Ti2Nb5Mo (I4/mmm), (100) slab, 6.8 Å film by PET-MAD-S 1.6 (machine-learned potential) → surface energy per unit area 2.2 J m⁻²
Cd2AlBiO6 (R3), neutral Cd vacancy (site 1 of 2), 40-atom cell by HLE16 → cell spin magnetic moment 2 μ_B, largest atomic spin magnetic moment 0.295 μ_B
BaCuSn (C2/m) by DFT (LDA) → volume per atom 27 Å³ per atom
TaNb2C3 (P4/nmm), (100) slab, 7.9 Å film by DFT-PBEsol → workfunction 3.9 eV
FeIr2Pt, (100)-cut slab, about 8 Å thick, with Ru for the outermost Fe by DFT (LDA) → net magnetization 0.3 μB/atom
Hf6VAs2 (P-62m), (10-10) slab, 19.1 Å film by hybrid DFT (HSE06) → electronic density of states near the Fermi level (within about 0.2 eV) 0.528 states/eV per atom
TiAl3 (I4/mmm), substitutional Nb impurity at the Ti site (site 2 of 2), 12.5% Nb by DFT-PBEsol → electronic density of states near the Fermi level (within about 0.4 eV) 0.362 states/eV per atom
Ca5GaGe2 (I4/mcm), substitutional Sn impurity at the Ga site, 1 in 4 by DFT-PBEsol → substitution energy E_sub -1.2 eV
ordered SnS1.5Te0.5 (P3m1), substitutional Br impurity at the S site (site 3 of 6), 1 in 18 by r2SCAN+D3(BJ) → electronic density of states near the Fermi level (within about 0.4 eV) 0.277 states/eV per atom
ordered Si0.5Ge0.25Sn0.25 (R3m), neutral Ge vacancy (site 1 of 2), 32-atom cell, from the pure elements by DFT (LDA) → formation energy 1.7 eV
CoAuIn (Imma) by DFT (r2SCAN) → net magnetization 0.5 μB/atom
Zr4RuPd (P4/mmm), neutral Zr vacancy (13-fold site), 24-atom cell by PBEsol+DMFT → largest paramagnetic-state d-shell local moment at long times 0.059 μ_B, maximum short-time (τ = 0) d-shell moment 1.482 μ_B
RhCu2Zn5 (C2/m) by r2SCAN+D3(BJ)-ATM → electronic density of states near the Fermi level (within about 0.4 eV) 0.270 states/eV per atom
ordered Cd0.8Zn0.2Se0.2Te0.8 (I-4m2), substitutional Ga impurity at the Cd site (next to 4 Te), 1 in 20 by hybrid DFT (HSE06) (remark: doubtful: it includes the strain energy of another functional's geometry) → substitution energy E_sub 1.4 eV
Ti2Ru4PtAl3 (R3m) by DFT (r2SCAN) → a-axis length 4.281 Å, cell length c 26.18 Å, calculated density 9.302 g cm⁻³, mean distance to the closest neighbouring atom 2.575 Å, shortest interatomic distance 2.522 Å
CsK2ScP2O8 (P-3m1), neutral K vacancy, 28-atom cell by DFT (r2SCAN) → cell spin magnetic moment 1 μ_B, largest atomic spin magnetic moment 0.138 μ_B
InBi (P4/nmm), substitutional Y impurity at the In site, 1 in 16 by hybrid DFT (HSE06) → electronic density of states near the Fermi level (within about 0.4 eV) 0.302 states/eV per atom
ZrTa5Mo6 (Immm), (001) surface, 6.8 Å film by HSE03 (remark: doubtful: it includes the strain energy of another functional's geometry) → surface energy per unit area 3.0 J m⁻²
PdZnF6 (R-3), (11-20) slab, 12.5 Å film by hybrid DFT (HSE06) → surface energy per unit area 0.7 J m⁻²
FePt2Ni (P4/mmm), substitutional Mn impurity at the Ni site, 1 in 8 by DFT (r2SCAN) → electronic density of states near the Fermi level (within about 0.4 eV) 0.643 states/eV per atom, degree of spin polarisation around E_F -56.65 %, cell spin magnetic moment 44.11 μ_B, largest atomic spin magnetic moment 3.986 μ_B
W7Ag (Cmmm), (010) slab, 4.4 Å film by hybrid DFT (HSE06) (remark: doubtful: it includes the strain energy of another functional's geometry) → surface energy per unit area 3.0 J m⁻²
ScPt6Zn (P4/mmm), Cd substituting for Zn, 1 in 4 by hybrid DFT (HSE06) → electronic density of states near the Fermi level (within about 0.4 eV) 0.570 states/eV per atom
W2TiVO8 (Imm2), (010) slab, 10.1 Å film by DFT (r2SCAN) (remark: doubtful: it includes the strain energy of another functional's geometry) → surface energy per unit area 0.9 J m⁻²
Pb6S5Te (C2/m), (010) surface, 12.8 Å film by DFT-PBEsol → E_vac − E_VBM 4.5 eV
PdNiAuIn2 (P3m1) by vdW-DF-C09 (remark: doubtful: it includes the strain energy of another functional's geometry) → heat of formation -0.2 eV atom⁻¹
SrZnO2 (P3121), (10-10) surface, 6.5 Å film by hybrid DFT (HSE06) → mean distance to the closest neighbouring atom 2.006 Å, geometric slab thickness excluding atomic radii 5.460 Å, shortest interatomic distance 1.822 Å
ordered Cd0.6Zn0.4S (Imm2), neutral Cd vacancy (site 1 of 2), 30-atom cell, from the pure elements by DFT-PBEsol → formation energy 3.9 eV
Ag11CuSn3Sb (Pmm2), neutral Ag vacancy (site 6 of 6), 32-atom cell, from the pure elements by DFT (r2SCAN) → formation energy 0.4 eV
TaCu (P4/nmm), (001) slab, 15.1 Å film by AM05 (remark: doubtful: it includes the strain energy of another functional's geometry) → surface energy per unit area 3.6 J m⁻²
CaCuAl (Pnma) by PET-OMat-S (machine-learned potential) → polycrystalline shear modulus in the Voigt-Reuss-Hill approximation 28.52 GPa, aggregate Young's modulus Y (VRH) 73.32 GPa, VRH Poisson's ratio 0.285, v_L (polycrystal) 5.129 km s⁻¹, transverse sound velocity v_t of the polycrystalline aggregate 2.810 km s⁻¹, Debye temperature from elastic constants 343.6 K
YCuAs2 (I4/mmm) by HISS → electronic density of states near the Fermi level (within about 0.2 eV) 0.140 states/eV per atom
YZn2Al2 (I4/mmm), neutral interstitial Ne atom, 25-atom cell, from the pure elements by vdW-DF3-opt2 (remark: doubtful: it includes the strain energy of another functional's geometry) → formation energy 4.0 eV